{"compound": "N2H4 on the pristine trigonal α-quartz SiO2 (0001) surface closed by siloxane bridges", "system": "molecular adsorption, coverage 0.70 nm⁻²", "method": "rev-vdW-DF2//r²SCAN+rVV10", "remark": "not checked against measurements", "adsorbate binding energy E_b (more negative = stronger binding) [eV]": -0.33}